- loss of one O atom from adsorbed HCHO to the Ru(0001) surface, leaving CH2* and O*, at a CH3 precoverage of 5.9 per nm², 1.02 nm² cell: optB88-vdW//rev-vdW-DF2 (remark: the same calculation in rev-vdW-DF2 missed its lab check on clean surfaces' barriers; any barrier to entering the layer is left out) ETS − E(gas-phase reactant) -0.50 eV